According to r2SCAN+rVV10, Ba$_{2}$HgS$_{5}$ (Pnma, #62) has a m*$_{DOS}$ (electrons) of 1.8 mₑ, an effective density of states in the conduction band at 300 K of 5.9e+19 cm⁻³, a spacing of the two lowest CBs of 0.00 eV, a valence-band hole effective mass of 3.7 mₑ, a m$_{dh}$* of 4.7 mₑ and an effective valence band density of states (300 K) of 2.6e+20 cm⁻³.
According to r2SCAN meta-GGA, MgMnPt$_{6}$ (P4/mmm, #123) has a stiffness matrix element C$_{11}$ of 302 GPa, a stiffness matrix element C$_{12}$ of 174 GPa, a stiffness matrix element C$_{13}$ of 172 GPa, a stiffness matrix element C$_{33}$ of 301 GPa, a stiffness matrix element C$_{44}$ of 111 GPa and a stiffness matrix element C$_{66}$ of 114 GPa.